With r²SCAN, we obtain for fluorine interstitial in a-Ga2O3 (net charge -1, twofold-coordinated fluoride, F–Ga distances 2.01 and 2.02 Å) (remark: a learned potential made the glass) a highest local vibrational mode frequency of the defect (harmonic, frozen host) of 362 cm^-1 and a net Bader charge of that fluorine atom of -0.80 e.

With HSE06 on r2SCAN+rVV10 geometries, we obtain for wurtzite GaN doped with 8.33% Y on the cation sites (film orientation (0001), biaxial strain +1%, one Ga44Y4N48 SQS, switching path: uniform, via layered hexagonal) a calculated VBM–CBM gap (at the transition state) of 2.9 eV.

Calculations on a shorted capacitor of tetragonal (P4mm) PbTiO3 (001) between Pt(001) electrodes (17 cation planes thick, ending in TiO2, fcc Pt strained to fit the film, abrupt single-domain model, with Nb in place of all the outermost cations at its top interface, polarized away from the top interface) with PBEsol on r2SCAN+rVV10 geometries (remark: not checked against measurements; a band edge may be pinned at the Fermi level) yield an out-of-plane electric field in the film (negative when opposite to the polarization) of 0.3 MV/cm.

Calculations on the electron-induced heterolytic cleavage TaHCl2 → TaHCl⁺ + Cl⁻ in the gas phase with CCSD(T)//ωB97X-D3(BJ) (remark: not checked against measurements) yield an Eth (thermochemical, 0 K) of 9.23 eV.